Crystal  Symmetry  System  Method  Remark  Result
GeSi₃  Cm, no. 8  -  r²SCAN  -  V/N 20.7 Å³/atom
Ba4SSe3  P4/mmm  -  PBEsol  doubtful  conduction-band effective mass 0.40 mₑ
In₄CuSb₄S  R3m, no. 160  on the lattice of CdIn4Sb4S  HSE06  -  density of electronic states g(E) within roughly 0.2 eV on either side of the Fermi level 0.450 states/eV per atom
Pd₃Ca₂Sb  R3̄m, no. 166  -  TM  -  density of electronic states g(E) within roughly 0.2 eV on either side of the Fermi level 0.503 states/eV per atom
Ba2SrCl6  P-62m  +1.5% shear strain between [1-100] and [0001]  LDA  -  ΔE vs. the undeformed cell 0.439 meV per atom; σ_shear 0.360 GPa
C4O6  P21/c  at 8 GPa  rVV10  -  V/N 9.0 Å³/atom
Tl₂Au₂I₃Br₅  P1, no. 1  +3% biaxial strain in the (001) plane  DD-r2SCANH  -  calculated energy gap 1.48 eV
Ni₆MoHf  P6̄m2, no. 187  -  MS1  -  E_form -0.25 eV/atom
CsRbMg2P2  P4mm  -  PBEsol  -  mean high-frequency relative permittivity 6.515; n_∞ (orientational average) 2.553
Ag₂Ba₂SeTeH₂  P4mm, no. 99  -  HSE06  -  calculated minimum direct energy gap 2.361 eV
MoPdNi4  F-43m  -  PBEsol  -  V/N 11.7 Å³/atom
GaRb₄Br₅  I4, no. 79  -  LAK  -  harmonic mean of the directional hole effective masses 1.865 mₑ